DFT results

HfF4 (100) surface, reaction Hf* + 4 F* + 2 HBr(g) → Hf vacancy + HfF2Br2(g) + 2 HF(g) at a top Hf atom (originally bonded to 6 F), periodic surface cell, 1.52 nm² in area; ωB97M-V//r²SCAN+rVV10 (remark: r2SCAN+rVV10 missed its lab check on which materials etch); overall reaction energy per atom removed: 4.05 eV
a-HfO2 with 6.7 F/nm², reaction Hf* + 4 F* + H2(g) → Hf vacancy + HfHF3(g) + HF(g) at a top Hf atom (originally bonded to 5 F and 1 O), periodic surface cell, 1.19 nm² in area; HSE06-D3(BJ)//r²SCAN+rVV10 (remark: r2SCAN+rVV10 missed its lab check on which materials etch; one patch of a glass that a learned potential made; the surface is metastable, as it has a lower form); overall reaction energy per atom removed: 5.94 eV
HfF4(100), reaction Hf* + 4 F* + CH4(g) → Hf vacancy + HfF3(CH3)(g) + HF(g) at a top Hf atom (originally bonded to 6 F), 1.52 nm² cell; ωB97M-V//r²SCAN+rVV10 (remark: r2SCAN+rVV10 missed its lab check on which materials etch); overall reaction energy per atom removed: 5.89 eV
crystalline MgCl2 (R-3m), etch reaction MgCl2(s) + iPrOH(g) → MgCl(OiPr)(g) + HCl(g); ωB97M-V//r²SCAN+rVV10 (remark: only r2SCAN+rVV10 has a lab check's verdict); overall reaction energy per atom removed: 3.54 eV
bulk ZrF4 (C2/c), etch reaction ZrF4(s) + 2 THF(g) → ZrF4(THF)2(g); rev-vdW-DF2//r²SCAN+rVV10 (remark: only r2SCAN+rVV10 has a lab check's verdict); overall reaction energy per atom removed: 0.24 eV
non-crystalline AlOF, reaction Al* + 3 F* + CH4(g) → Al vacancy + AlF2(CH3)(g) + HF(g) at a top Al atom (originally bonded to 4 F and 2 O), restructured surface, 1.39 nm² supercell; rev-vdW-DF2//r²SCAN+rVV10 (remark: r2SCAN+rVV10 missed its lab check on which materials etch; one site of one small amorphous model); overall reaction energy per atom removed: 6.34 eV
crystalline AlF3 (R-3c), etch reaction AlF3(s) + 2 CO(g) → AlF3(CO)2(g); HSE06-D3(BJ)//r²SCAN+rVV10 (remark: only r2SCAN+rVV10 has a lab check's verdict); overall reaction energy per atom removed: 2.07 eV
fluorinated β-Ga2O3(010) with 11.6×10¹⁴ F/cm², reaction Ga* + 3 F* + 2 Hacac(g) → Ga vacancy + GaF(acac)2(g) + 2 HF(g) at a top Ga atom (originally bonded to 3 F and 2 O), periodic surface cell, 1.37 nm² in area; ωB97M-V//r²SCAN+rVV10 (remark: r2SCAN+rVV10 missed its lab check on which materials etch; the surface is metastable, as it has a lower form); overall reaction energy per atom removed: 3.72 eV
fluorinated α-Al2O3 (0001) surface with an F coverage of 15.3 nm⁻², reaction Al* + 3 F* + 2 Hdmae(g) → Al vacancy + AlF(dmae)2(g) + 2 HF(g) (dmae = 2-dimethylaminoethoxide) at a top Al atom (originally bonded to 3 O and 3 F), periodic surface cell, 1.37 nm² in area; ωB97M-V//r²SCAN+rVV10 (remark: r2SCAN+rVV10 missed its lab check on which materials etch); overall reaction energy per atom removed: 3.58 eV
fluorinated w-ZnO(10-10) (11.9 F/nm²), reaction Zn* + 2 F* + Zn(C2H5)2(g) → Zn vacancy + 2 ZnF(C2H5)(g) at a top Zn atom (originally bonded to 4 F and 1 O), periodic surface cell, 1.34 nm² in area; rev-vdW-DF2//r²SCAN+rVV10 (remark: r2SCAN+rVV10 missed its lab check on which materials etch; the surface is metastable, as it has a lower form); overall reaction energy per atom removed: 1.58 eV
GaF3(01-12) at its fivefold site, reaction Ga* + 3 F* + 3 SiI4(g) → Ga vacancy + GaI3(g) + 3 SiFI3(g) at a top Ga atom (originally bonded to 5 F), 2.01 nm² cell; rev-vdW-DF2//r²SCAN+rVV10 (remark: r2SCAN+rVV10 missed its lab check on which materials etch); overall reaction energy per atom removed: 0.53 eV
crystalline ScF3 (Pm-3m), etch reaction ScF3(s) + 2 pyridine(g) → ScF3(py)2(g) (py = pyridine); r²SCAN+rVV10; overall reaction energy per atom removed: 1.04 eV
crystalline LiF (Fm-3m), etch reaction LiF(s) + CO(g) → LiF(CO)(g); rev-vdW-DF2//r²SCAN+rVV10 (remark: only r2SCAN+rVV10 has a lab check's verdict); overall reaction energy per atom removed: 2.36 eV
CuCl2 (001) surface, reaction Cu* + 2 Cl* + pyridine(g) → Cu vacancy + CuCl2(py)(g) (py = pyridine) at a top Cu atom (originally bonded to 4 Cl), periodic surface cell, 1.67 nm² in area; RPBE//r²SCAN+rVV10 (remark: not checked against measurements; a lower magnetic state may exist; its electronic state is in doubt); overall reaction energy per atom removed: 0.37 eV
bare bixbyite In2O3(111), reaction In* + 3 HCl(g) + 2 THF(g) → In vacancy holding 3 H + InCl3(THF)2(g) at a top In atom (originally bonded to 5 O), 1.78 nm² cell; ωB97M-V//r²SCAN+rVV10 (remark: not checked against measurements); overall reaction energy per atom removed: -3.33 eV
crystalline LaF3 (P-3c1), etch reaction LaF3(s) + N2H4(g) → LaF3(N2H4)(g); rev-vdW-DF2//r²SCAN+rVV10 (remark: only r2SCAN+rVV10 has a lab check's verdict); overall reaction energy per atom removed: 2.92 eV